Simulation summary

The etch step (*Si)(*SiH)Si(OH)2 + H2O(g) → (*SiH)Si(OH)3 + *SiH (H2O breaking the Si-Si back bond; once the site has reacted with 1 H2O) on Si(110):H (1 H per top Si) (1.25 nm² cell) was studied in transition-state theory on RPBE//r2SCAN+rVV10 (remark: r2SCAN+rVV10 missed its lab check on barriers; this method's largest rise lies between other states), where its log10 of the rate of crossing the barrier in s⁻¹ (from the gas at 1 Torr, per free site, 25 °C) equals -15.0, its log10 of the rate of crossing the barrier in s⁻¹ (from the gas at 1 Torr, per free site, 250 °C) equals -7.3, its log10 of the rate of crossing the barrier in s⁻¹ (from the gas at 1 Torr, per free site, 600 °C) equals -3.1 and its log10 of the rate constant of crossing the barrier in s⁻¹ (from the adsorbed state, 25 °C) equals -7.0.
The etch step (*Si)3CH + HCl(g) → (*Si)3CCl + H2(g) (HCl replacing H) on H-terminated 4H-SiC(000-1) (one H per surface C atom) (0.98 nm² cell) was studied in transition-state theory on rev-vdW-DF2//r2SCAN+rVV10 (remark: r2SCAN+rVV10 missed its lab check on barriers; on the hexagonally stacked one of this polytype's two terraces), where its log10 of the rate of crossing the barrier in s⁻¹ (from the gas at 1 Torr, per free site, 25 °C) equals -45.8, its log10 of the rate of crossing the barrier in s⁻¹ (from the gas at 1 Torr, per free site, 250 °C) equals -24.3, its log10 of the rate of crossing the barrier in s⁻¹ (from the gas at 1 Torr, per free site, 600 °C) equals -12.6, its log10 of the rate constant of crossing the barrier in s⁻¹ (from the adsorbed state, 25 °C) equals -39.5 and its log10 of the rate constant of crossing the barrier in s⁻¹ (from the adsorbed state, 250 °C) equals -17.1.
Within transition-state theory on RPBE//r2SCAN+rVV10, the etch step SF6(g) → F (on 2 Zr) + SF5 (on 1 O and 1 Zr) (SF6 breaking its S-F bond) on bare (001) surface of monoclinic ZrO2 (1.07 nm² cell) (remark: not checked against measurements; a lower path may exist; the surface is metastable, as it has a lower form) is found to have a log10 of the rate of crossing the barrier in s⁻¹ (from the gas at 1 Torr, per free site, 25 °C) of -18.8, a log10 of the rate of crossing the barrier in s⁻¹ (from the gas at 1 Torr, per free site, 250 °C) of -9.2 and a log10 of the rate of crossing the barrier in s⁻¹ (from the gas at 1 Torr, per free site, 600 °C) of -3.8.
Within transition-state theory on HSE06-D3(BJ)//r2SCAN+rVV10 with a ωB97M-V cluster correction, the etch step (*O)3Si(CH3) + HCl(g) → (*O)2SiCl(CH3) + *OH (HCl breaking the Si-O back bond) on α-cristobalite SiO2(101) with 4.9 Si-CH3 per 100 Å² (1.63 nm² cell) (remark: r2SCAN+rVV10 missed its lab check on barriers) is found to have a log10 of the rate of crossing the barrier in s⁻¹ (from the gas at 1 Torr, per free site, 25 °C) of -21.8, a log10 of the rate of crossing the barrier in s⁻¹ (from the gas at 1 Torr, per free site, 250 °C) of -11.5, a log10 of the rate of crossing the barrier in s⁻¹ (from the gas at 1 Torr, per free site, 600 °C) of -5.9, a log10 of the rate constant of crossing the barrier in s⁻¹ (from the adsorbed state, 25 °C) of -17.1, a log10 of the rate constant of crossing the barrier in s⁻¹ (from the adsorbed state, 250 °C) of -4.8 and a log10 of the rate constant of crossing the barrier in s⁻¹ (from the adsorbed state, 600 °C) of 1.8.
Within transition-state theory on HSE06-D3(BJ)//r2SCAN+rVV10 with a ωB97M-V cluster correction, the reaction O-H* + AlMe3 → O-AlMe2* + CH4 (first ligand exchange) on β-Si3N4(0001) with 6.0 OH and 6.0 NH per nm² (1.50 nm² cell) (remark: r2SCAN+rVV10 missed its lab check on barriers) is found to have a log10 of the rate of crossing the barrier in s⁻¹ (from the gas at 1 Torr, per free site, 200 °C) of 4.7, a log10 of the rate of crossing the barrier in s⁻¹ (from the gas at 1 Torr, per free site, 300 °C) of 3.9, a log10 of the rate of crossing the barrier in s⁻¹ (from the gas at 1 Torr, per free site, 400 °C) of 3.4, a log10 of the rate constant of crossing the barrier in s⁻¹ (from the adsorbed state, 100 °C) of 3.4, a log10 of the rate constant of crossing the barrier in s⁻¹ (from the adsorbed state, 200 °C) of 5.4 and a log10 of the rate constant of crossing the barrier in s⁻¹ (from the adsorbed state, 300 °C) of 6.7.
The reaction Cr(CO)6 → Cr(CO)5* + CO (neutral ligand's displacement) on hydroxylated monoclinic HfO2(-111), with 2.3 terminal OH and 2.3 bridging OH per nm² (1.31 nm² cell) was studied in transition-state theory on RPBE//r2SCAN+rVV10 (remark: not checked against measurements; the barrier may be largely the molecule's release from another site), where its log10 of the rate of crossing the barrier in s⁻¹ (from the gas at 1 Torr, per free site, 100 °C) equals -26.9, its log10 of the rate of crossing the barrier in s⁻¹ (from the gas at 1 Torr, per free site, 200 °C) equals -20.9, its log10 of the rate of crossing the barrier in s⁻¹ (from the gas at 1 Torr, per free site, 300 °C) equals -16.9 and its log10 of the rate of crossing the barrier in s⁻¹ (from the gas at 1 Torr, per free site, 400 °C) equals -14.2.
Within transition-state theory on r2SCAN+rVV10, the reaction H2S → SH* + H* (dissociative adsorption) on bare InAs film surface, (110) orientation (1.57 nm² cell) (remark: this method missed its lab check on barriers) is found to have a log10 of the rate of crossing the barrier in s⁻¹ (from the gas at 1 Torr, per free site, 100 °C) of 0.2, a log10 of the rate of crossing the barrier in s⁻¹ (from the gas at 1 Torr, per free site, 200 °C) of 0.5, a log10 of the rate of crossing the barrier in s⁻¹ (from the gas at 1 Torr, per free site, 300 °C) of 0.8, a log10 of the rate of crossing the barrier in s⁻¹ (from the gas at 1 Torr, per free site, 400 °C) of 1.0, a log10 of the rate constant of crossing the barrier in s⁻¹ (from the adsorbed state, 100 °C) of 0.8 and a log10 of the rate constant of crossing the barrier in s⁻¹ (from the adsorbed state, 200 °C) of 3.2.
Within transition-state theory on rev-vdW-DF2//r2SCAN+rVV10, the etch step CH3Cl(g) → CH3 (on 1 O) + Cl (on 1 Ti), with the surface's Ti-O parted (CH3Cl breaking its C-Cl bond) on pristine anatase TiO2(001) (1.28 nm² cell) (remark: not checked against measurements; the surface is metastable, as it has a lower form) is found to have a log10 of the rate of crossing the barrier in s⁻¹ (from the gas at 1 Torr, per free site, 25 °C) of -5.0, a log10 of the rate of crossing the barrier in s⁻¹ (from the gas at 1 Torr, per free site, 250 °C) of -2.2, a log10 of the rate of crossing the barrier in s⁻¹ (from the gas at 1 Torr, per free site, 600 °C) of -0.4, a log10 of the rate constant of crossing the barrier in s⁻¹ (from the adsorbed state, 25 °C) of -2.0, a log10 of the rate constant of crossing the barrier in s⁻¹ (from the adsorbed state, 250 °C) of 4.0 and a log10 of the rate constant of crossing the barrier in s⁻¹ (from the adsorbed state, 600 °C) of 7.3.
Within transition-state theory on RPBE//r2SCAN+rVV10, the reaction NH3(g) + Cl* → NH2* + HCl(g) (exchange with a surface group; the molecule's H atom bonds to the surface group's Cl atom, and the rest of the molecule stays on the surface) at a surface Al atom on otherwise uncovered AlN(10-10) (a neighbouring N bears H, 1.23 nm² cell) (remark: not checked against measurements; a higher saddle may lie on the way; the barrier may be largely the molecule's release from another site; the products lie above the transition state) is found to have a log10 of the rate of crossing the barrier in s⁻¹ (from the gas at 1 Torr, per free site, 1100 °C) of -2.0, a log10 of the rate of crossing the barrier in s⁻¹ (from the gas at 1 Torr, per free site, 1350 °C) of -1.2, a log10 of the rate of crossing the barrier in s⁻¹ (from the gas at 1 Torr, per free site, 1600 °C) of -0.6, a log10 of the rate constant of crossing the barrier in s⁻¹ (from the adsorbed state, 1100 °C) of 3.7, a log10 of the rate constant of crossing the barrier in s⁻¹ (from the adsorbed state, 1350 °C) of 5.2 and a log10 of the rate constant of crossing the barrier in s⁻¹ (from the adsorbed state, 1600 °C) of 6.3.
The reaction SiHCl3(g) → SiHCl2* + Cl* (dissociative adsorption; SiHCl2 goes to the Ge atom and Cl to the B atom) at the two atoms of one dimer (bare Ge and bare B) on H/Ge(001)-(2×1), H-covered everywhere but the reaction site (2.56 nm² cell) was studied in transition-state theory on rev-vdW-DF2//r2SCAN+rVV10 (remark: r2SCAN+rVV10 missed its lab check on barriers), where its log10 of the rate of crossing the barrier in s⁻¹ (from the gas at 1 Torr, per free site, 300 °C) equals -0.1, its log10 of the rate of crossing the barrier in s⁻¹ (from the gas at 1 Torr, per free site, 400 °C) equals 0.0, its log10 of the rate of crossing the barrier in s⁻¹ (from the gas at 1 Torr, per free site, 500 °C) equals 0.2, its log10 of the rate constant of crossing the barrier in s⁻¹ (from the adsorbed state, 300 °C) equals 8.3, its log10 of the rate constant of crossing the barrier in s⁻¹ (from the adsorbed state, 400 °C) equals 8.8 and its log10 of the rate constant of crossing the barrier in s⁻¹ (from the adsorbed state, 500 °C) equals 9.2.
Within transition-state theory on rev-vdW-DF2//r2SCAN+rVV10, the etch step (*C)3CH + H(g) → (*C)2CH2 + *C• (H• breaking the C-C back bond) on diamond(111), with one H on each top C atom (0.88 nm² cell) (remark: r2SCAN+rVV10 missed its lab check on barriers; a lower path may exist; semilocal DFT tends to lower or remove radicals' barriers) is found to have a log10 of the rate of crossing the barrier in s⁻¹ (from the gas at 1 Torr, per free site, 25 °C) of -28.6, a log10 of the rate of crossing the barrier in s⁻¹ (from the gas at 1 Torr, per free site, 250 °C) of -14.2, a log10 of the rate of crossing the barrier in s⁻¹ (from the gas at 1 Torr, per free site, 600 °C) of -6.6 and a log10 of the rate constant of crossing the barrier in s⁻¹ (from the adsorbed state, 25 °C) of -24.0.
Within transition-state theory on r2SCAN+rVV10, the etch step CH3F(g) → CH3 (on 3 Ta) + F (on 3 Ta) (CH3F breaking its C-F bond) on clean Ta-terminated θ-TaN(0001) (0.89 nm² cell) (remark: not checked against measurements; a structure isn't fully relaxed; its electronic state is in doubt; the surface is metastable, as it has a lower form) is found to have a log10 of the rate of crossing the barrier in s⁻¹ (from the gas at 1 Torr, per free site, 25 °C) of 4.6, a log10 of the rate of crossing the barrier in s⁻¹ (from the gas at 1 Torr, per free site, 250 °C) of 4.1 and a log10 of the rate of crossing the barrier in s⁻¹ (from the gas at 1 Torr, per free site, 600 °C) of 4.1.